Simulation summary

Σ13(134) molybdenum grain boundary containing a monovacancy at the compressed site, C substituted at the spacious site and one O atom in interstitial void 3 by PET-MAD (a learned potential, grain ang: 11) => mean segregation energy ΔE_seg per point defect -1.38 eV, interfacial energy of the grain boundary 0.77 J/m^2, excess free volume 1.15 Å
C diffusing via the O-Si⁴⁺-O path in a-SiO₂ strained by +0.2% (model B, site 100, Si-O-Si bond angles of 140° and 138°) by HSE06 hybrid DFT => energy barrier for the hop 3.08 eV
oxygen on a monolayer of Pt on Pt on Zn(0001) at +4% strain by the mean of r²SCAN and BEEF-vdW => E_ad of O at 1/4 ML coverage -0.89 eV, O adsorption energy (θ = 1/4 → 1/2 ML) 0.02 eV, adsorption energy E_ads of the O added between 1/2 and 1 ML 1.14 eV, ΔΦ at 1/4 ML 0.02 eV, perpendicular O vibrational frequency at 1/4 ML 486 1/cm, ΔE for exchanging the top two layers in the presence of oxygen 0.00 eV/atom
Σ13(320) Cu grain boundary with S at interstitial site 1 and S substituted at the loose site by r2SCAN meta-GGA => mean segregation energy ΔE_seg per point defect -1.10 eV, excess free volume 1.84 Å
Si-site Ga at the junction of amorphous Ti₀.₅₀Si₀.₅₀ with Si (sample no. 7, layer 2, site no. 2, local environment: 1 Ti, 4 Si) by HSE06 + spin-orbit coupling => segregation energy relative to the bulk -0.99 eV, electron Schottky barrier shift Δφ_Bn 0.122 eV
a Σ11(332) grain boundary in Mo with S in hole 2 by r²SCAN (our DFT code, on a learned potential's structure, coarse mesh) => mean segregation energy ΔE_seg per point defect -2.39 eV
O adlayer formed by exposing a monolayer of Rh on Ir(111) to 7 langmuir of O₂ at 600 K by kinetic Monte Carlo on r²SCAN (VASP) => oxygen coverage 0.16 ML
Σ9(221) Mo grain boundary with the atom at the expanded site removed by HSE06 (our DFT code, on a learned potential's structure, mesh ang: 24) => mean segregation energy ΔE_seg per point defect -0.586 eV, interfacial energy of the grain boundary 4.07 J/m^2
a Σ9(221) grain boundary in Rh with Si in hole 2 and B for its roomy atom and Si for its tight atom by r2SCAN meta-GGA => excess free volume 1.49 Å, RA 0.762 fΩ m²
O_ads on Ta(110) (O₂ dose 300 L, dosing temperature 600 K) by kinetic Monte Carlo on the mean of r²SCAN and BEEF-vdW (remark: a saddle wasn't confirmed) => oxygen coverage 1 ML
single H hop via Si⁰-Si²⁺-O (Si(001)/SiO₂ interface, model A, entry #30, r(Si-Si) = 2.39 Å, θ(Si-O-Si) = 141°, ε = +1.0%, q = +1) by HSE06 (VASP, on relaxed structures, arrangements: 3, cutoff ev: 600, fock grid: Normal, force limit: 0.02, mesh: 3) => energy change ΔE of the diffusion jump 0.140 eV
Ga dopant occupying Si site 1 in layer 1 of an amorphous Ti₀.₃₃(Si,Ge)0.67 contact to Si₀.₅Ge₀.₅ (1 Ge and 3 Si nearest neighbors, sample 3) by r2SCAN meta-GGA => added volume ΔV from the dopant 0.920 Å3, residual energy (dopant removed) 0.00058 eV, abs(ΔV) remaining after removal of the dopant 0.18 Å3
phosphorus dopant replacing silicon at site 3 of plane 1, next to 2 Ti, 1 Ge and 2 Si atoms, at the interface between Si₀.₅Ge₀.₅ and amorphous Ti₀.₆₂(Si,Ge)0.38 (sample 1) by r²SCAN (our DFT code, on VASP's structure) => segregation energy relative to the bulk -1.23 eV, electron Schottky barrier shift Δφ_Bn -0.190 eV
Al for Si in the film (site 5, with 6 Ti and 2 Si as neighbours) at a contact of amorphous Ti0.62Si0.38 on Si, sample 1 by a tunnelling model on HSE06 + spin-orbit coupling => log₁₀ of contact resistivity ρ_c in Ω-cm² -8.56
C for Si in the film (site 7, with 7 Ti and 2 Si as neighbours) at a contact of amorphous Ti0.62Si0.38 on Si, sample 1 by HSE06 + spin-orbit coupling => segregation energy relative to the bulk 0.17 eV, electron Schottky barrier shift Δφ_Bn -0.125 eV
P migration along the Si⁰–Si²⁺–O path at the Si(111)/SiO₂ interface under -3.1% strain (model A, entry 60, Si–Si distance 2.39 Å, Si–O–Si angle 147°) by HSE06 (CP2K, on relaxed structures, mesh: 1) => formation energy E_f relative to the atom in bulk crystalline Si 1.08 eV
substitutional B on Si site 2 of plane 3, with 4 Si nearest neighbors, in sample 26 of an amorphous Ti₀.₅₀Si₀.₅₀ contact to Si by a tunnelling model on HSE06 + spin-orbit coupling => log₁₀ of contact resistivity ρ_c in Ω-cm² -8.69
In for Si in plane 2 (site 2, with 1 Ti and 4 Si as neighbours) at a contact of amorphous Ti0.50Si0.50 on Si, sample 7 by HSE06 + spin-orbit coupling => segregation energy relative to the bulk -1.41 eV, electron Schottky barrier shift Δφ_Bn 0.064 eV
Si-site As at the junction of amorphous Zr₀.₅₀Si₀.₅₀ with Si (sample no. 2, layer 2, site no. 2, local environment: 1 Zr, 4 Si) by r2SCAN meta-GGA => added volume ΔV from the dopant 1.74 Å3, residual energy (dopant removed) 0.0014 eV, abs(ΔV) remaining after removal of the dopant 0.053 Å3
Mo Σ13(510) GB with interstitial O at site 1 by r2SCAN meta-GGA => mean segregation energy ΔE_seg per point defect -2.24 eV, interfacial energy of the grain boundary 0.54 J/m^2, excess free volume 0.315 Å
O adsorbed on monolayer Re on Ru(0001) by r²SCAN (our DFT code, free layers: 2, k points: 12, layers: 4) => E_ad of O at 1/4 ML coverage -3.58 eV
sample 7 of the interface between amorphous Ti₀.₅₀(Si,Ge)0.50 and the underlying Si₀.₅Ge₀.₅ with As-for-Ge substitution in the film (site 3, adjacent to 1 Ti and 3 Si) by r2SCAN meta-GGA => added volume ΔV from the dopant -0.667 Å3, residual energy (dopant removed) 0.00010 eV, abs(ΔV) remaining after removal of the dopant 0.083 Å3
O₂ on a clean Pd monolayer on Ru(0001) by HSE06 (our DFT code, layers: 4) => O₂ dissociation energy barrier ΔE‡ 1.52 eV, dissociative chemisorption energy ΔE_diss of O₂ -0.42 eV, work function prior to adsorption of O₂ 5.03 eV
aluminum dopant occupying germanium site 2 in atomic plane 1, surrounded by 3 Ti, 2 Ge and 1 Si atoms, in sample 10 of the interface between Si₀.₅Ge₀.₅ and amorphous Ti₀.₅₀(Si,Ge)0.50 by r²SCAN (our DFT code, unrelaxed, k points: 2) => segregation energy relative to the bulk -0.17 eV, electron Schottky barrier shift Δφ_Bn 0.127 eV
B substituting for Ge in plane 4 (site 3, 3 Ge and 1 Si neighbors) at the a-Ti₀.₅₀(Si,Ge)0.50/Si₀.₅Ge₀.₅ interface, sample 3 by r²SCAN (VASP, unrelaxed, k points: 4) => segregation energy relative to the bulk -0.15 eV, electron Schottky barrier shift Δφ_Bn 0.539 eV
CH₂→Si(4+)→O diffusion step of Si (Si(001)/SiO₂ interface, model B, CH₂-for-O substitution, around site 19, θ(Si-O-Si) = 145°, 144°) by HSE06 hybrid DFT => energy change ΔE of the diffusion jump 1.94 eV
a Σ5 twist (100) grain boundary in Cu with its roomy atom taken out by PET-MAD (a learned potential) => mean segregation energy ΔE_seg per point defect -0.714 eV, interfacial energy of the grain boundary 1.057 J/m^2, excess free volume 0.429 Å
O_ads on V(110) (O₂ dose 300 L, dosing temperature 600 K) by kinetic Monte Carlo on the mean of r²SCAN and BEEF-vdW (remark: a bulk oxide is more stable) => oxygen coverage 1 ML
H2(H3SiO)Si-OSiF3 by CCSD(T) (Psi4, basis: def2-TZVPD) => reaction energy with a CF radical -1.030 eV
combined attack of HF and CH₃OH on F₃Si–OSiF₃ by CCSD(T) (Psi4, jul-cc-pV(D+d)Z) => energy barrier -0.489 eV
Σ3 (110) twist boundary in copper with oxygen replacing the host atom at the compressed site by r²SCAN (CP2K, on a learned potential's structure, mesh ang: 28, transmission mesh ang: 130) => RA 0.604 fΩ m²
a (10-12) grain boundary in Ru with O in hole 1 by LDA (CP2K, on a learned potential's structure) => RA 0.721 fΩ m²